DFT results

Within optB88-vdW, hexagonal GeSe in P6_3/mmc (-1.2% (10-10) biaxial strain) is found to have a density of states within about 0.2 eV of the Fermi level of 0.171 states/eV per atom and a mean Fermi velocity of 3.979 10⁵ m/s. C4H6N6O3 in C2/c (at 2 GPa) was studied in DFT-LDA, where its theoretical smallest direct gap equals 2.263 eV. monoclinic ordered Cd0.8Zn0.2S0.2Te0.2Se0.6 in C2 (uniaxial strain ∥ [010]: +0.8%) was studied in r2SCAN meta-GGA, where its energy relative to the unstrained cell equals 0.156 meV/atom and its uniaxial stress, positive in tension equals 0.268 GPa. Cd5S4Se in I4/m (+1% uniaxial strain along [001]) was studied in HSE03, where its theoretical smallest direct gap equals 1.096 eV and its median energy of the optical transitions equals 5.136 eV. chalcopyrite CdSnP2 (+3.6% shear, axes [110] and [001]) was studied in r2SCAN meta-GGA, where its hole mass (harmonic mean over directions) equals 0.154 m_e, its energy relative to the unstrained cell equals 4.487 meV/atom and its shear stress equals 1.562 GPa. cubic Ba2IrO6 in Fm-3m (+3% (110) biaxial strain) was studied in HSE06 hybrid DFT (remark: doubtful: the cells may be in different spin or electronic states, so their differences needn't come from the stated change), where its density of states within about 0.2 eV of the Fermi level equals 0.448 states/eV per atom, its energy relative to the unstrained cell equals 6.370 meV/atom and its mean in-plane stress, positive in tension equals 2.346 GPa. tetragonal YbBiO4 in I4_1/amd was studied in r2SCAN meta-GGA, where its electron effective mass equals 0.24 m_e. tetragonal PbZnS2 in I-42d was studied in DFT (PBEsol), where its hole mass (harmonic mean over directions) equals 1.015 m_e. orthorhombic RbAu2PSe4 in I222 (+1.5% (001) biaxial strain) was studied in r2SCAN+SOC, where its volume equals 30.2 Å³/atom. Within DFT (PBEsol), Z phase (NbCrN) (uniaxial strain ∥ [110]: +0.5%) is found to have a density of states within about 0.2 eV of the Fermi level of 0.385 states/eV per atom, an energy relative to the unstrained cell of 0.511 meV/atom and a uniaxial stress, positive in tension of 3.255 GPa. monoclinic HfPt2SSe5 in Cm was studied in PET-OMAD-S+D3(BJ) (machine-learned potential) (remark: doubtful: it relaxed to a cell whose proportions differ from the given one's by over 8%), where its formation energy equals -0.70 eV/atom. tetragonal MgCuSTe in P4/mmm (external pressure of 1.5 GPa) was studied in r2SCAN meta-GGA (remark: doubtful), where its reflectance at 589 nm equals 12.61 %. Pb3As2O8 in C2/m (on the lattice of Pb3P2O8) was studied in HSE06 hybrid DFT, where its theoretical smallest direct gap equals 4.616 eV. Within WC, Cu2PbS3 in Cc is found to have a density of states within about 0.4 eV of the Fermi level of 0.541 states/eV per atom. Within DFT (PBEsol), monoclinic LiBi2NbSe6 in C2/m is found to have a density of 6.036 g/cm³, a mean distance to the nearest neighbour of 2.612 Å, a lattice constant a of 13.65 Å, a lattice constant b of 7.263 Å, a lattice constant c of 11.06 Å and a β of the conventional cell of 95.83 °. cubic Ni7Mg in Fm-3m was studied in r2SCAN meta-GGA (remark: doubtful), where its shear modulus (Hill average) equals 85.85 GPa, its Young's modulus (Hill average) equals 222.3 GPa, its elastic constant C11 equals 243.5 GPa, its elastic constant C12 equals 148.6 GPa, its elastic constant C44 equals 127.5 GPa and its Poisson's ratio (Hill average) equals 0.294.